{"compound": "CaYPd5Ge2", "space_group": "P4/mmm", "system": "Al substituting for Ge, 1 in 8", "method": "OFR2", "remark": "doubtful: it includes the strain energy of another functional's geometry", "substitution energy [eV]": -0.15}
{"compound": "CsRb4Br5", "space_group": "Immm", "method": "HSE12s", "calculated smallest direct gap [eV]": 5.443}
{"compound": "InGa4AsSb4", "space_group": "Cm, monoclinic", "system": "(010) facet, film thickness 8.6 Å", "method": "r²SCAN", "surface energy [J/m²]": 0.50}
{"compound": "lithium zinc gallium oxide LiZn2GaO4", "space_group": "I-42m, tetragonal", "system": "neutral Zn vacancy defect, 32-atom host supercell", "method": "HSE", "calculated widest gap near the Fermi level [eV]": 1.931, "calculated gap between filled and empty levels [eV]": 1.353, "net spin moment of the cell [μB]": 2, "largest spin moment on one atom [μB]": 0.453}